| crystal | symmetry | case | functional | remark | result |
|---|---|---|---|---|---|
| wurtzite ZnO | P63mc | C on O's site, charge -1, spin 1/2, about C1 symmetry, nucleus: Zn with 1 C at 1.96 Å and 3 O at 1.98 to 2.03 Å, 1.96 Å from the atom with the most spin | HSE06 | the isotropic part lacks core polarization | principal ⁶⁷Zn hyperfine value (smallest in size) 65.2 MHz; principal ⁶⁷Zn hyperfine value (middle in size) 65.9 MHz; principal ⁶⁷Zn hyperfine value (largest in size) 88.2 MHz |
| In-Ga-O in the amorphous phase (In:Ga at. ratio 1:2) | - | O atom (neighbours Ga at 1.86 Å (which has 4 O), Ga at 1.88 Å (5 O), In at 2.14 Å (5 O); 2.71 Å from the defect) at an O vacancy (charge +1; the missing O was bonded to 2 In and 1 Ga; nearest metals Ga at 1.7 Å, In at 2.0 Å, In at 2.3 Å, Ga at 3.4 Å and Ga at 3.4 Å) | LAK on r²SCAN geometries | not checked against measurements; a learned potential made the glass; this form is never the stable one in HSE06 | isotropic ¹⁷O hyperfine coupling -57.2 MHz; principal ¹⁷O hyperfine value (smallest in size) -49.5 MHz; principal ¹⁷O hyperfine value (middle in size) -49.7 MHz; principal ¹⁷O hyperfine value (largest in size) -72.3 MHz |